formula  case  method  surface distortion energy [eV]  E_def(adsorbate) [eV]  interaction energy (E_int) of the distorted fragments, adsorbate and surface [eV]  E_ads,nl (nonlocal dispersion part of the adsorption energy) [eV]
SbMe3 adsorbed on α-cristobalite SiO2(101) with 4.9 single silanols per nm²  coverage 0.61 per nm², intact  r2SCAN+rVV10  0.12  0.01  -0.62  -0.23
bis(1-dimethylamino-2-methyl-2-propoxo)nickel adsorbed on hydroxylated α-Al2O3(0001), with 15.3 bridging OH per nm²  intact molecule, surface coverage 0.73 nm^-2  r2SCAN+rVV10  0.07  0.12  -1.41  -0.80
Pt(MeCp)Me3 adsorbed on Si(110), with one H on each top Si atom  intact molecule, surface coverage 0.80 nm^-2  r2SCAN+rVV10  0.00  0.00  -0.46  -0.37